LaBiO3 (No. 161); the Bethe-Salpeter equation (on r2SCAN's bands); S1 exciton binding energy (BSE) 0.528 eV; energy offset ΔE of the lowest optically bright exciton from the lowest singlet state 0.000 meV; energy of the first non-dark singlet exciton relative to the lowest singlet 0.000 meV; first bright exciton's total oscillator strength 1.18 per nm³; lowest bright exciton oscillator strength for optimally polarised light 1.8 per nm³